First-principles data

With RPBE ΔSCF on r2SCAN+rVV10 geometries, we obtain for a C atom (bonded to H and 2 C, and to Mo of the surface; C-C 1.44 to 1.46 Å, C-surface Mo 2.46 Å) of intact adsorbed PhSH on bare Mo(110) (coverage 0.89 per nm²) (remark: not checked against measurements; at best metastable, as a reacted form is lower) a core-level C 1s binding-energy shift (relative to C bonded to H and 2 C in gaseous PhSH, 1.39 and 1.40 Å from its heavy neighbours, after adding the adsorbate-free surface's work function) of -0.89 eV.